Compound & Space group & Case & Theory & Remark & Result \\
\hline
elemental silver (Ag) & - & - & SCC-DFTB (tight binding) & - & electronic DOS in a window of about ±0.2 eV centered on the Fermi energy 0.338 states/eV per atom; average Fermi velocity 11.67 10⁵ m/s \\
V2Pb & I4/mmm & on the lattice of Ta2Pb & PBEsol & - & lowest q = 0 optical phonon frequency ν$_{opt}$ (minus sign if imaginary) 97.11 cm-1 \\
Hf3MoGa2 & P2/m & - & BEEF-vdW & - & theoretical bandgap 0.0 eV \\
BaCu2In & R-3m & - & PBEsol & - & volume per atom 24 Å³/atom \\
Ga$_{4}$Mn & Pnnm & - & HSE06 & not the ground state & magnetic moment 0.8 μB/atom \\
Au & Fm-3m & +1.5% uniaxial strain along [111], other dimensions held & WC & - & resistivity–mean free path product in the basal plane 8.490 10⁻¹⁶ Ω m²; ρ$_{0λ}$ along c 8.582 10⁻¹⁶ Ω m²; strain energy per atom 1.833 meV/atom; σ (uniaxial, tension positive) 2.614 GPa \\
LiHfIrSn & F-43m & - & PET-OMAD-S (machine-learned potential) & - & longitudinal sound speed in the polycrystalline material 4.281 km s⁻¹; transverse sound velocity v$_{t}$ of the polycrystalline aggregate 2.263 km s⁻¹; Debye characteristic temperature from elastic data 296.6 K \\
Sn$_{4}$SiGe$_{3}$ & Cm & under uniaxial strain of +0.5% in the [001] direction & SevenNet-0+D3(BJ) (machine-learned potential) & without LO-TO splitting & ω$_{max}$(Γ) 320 cm-1 \\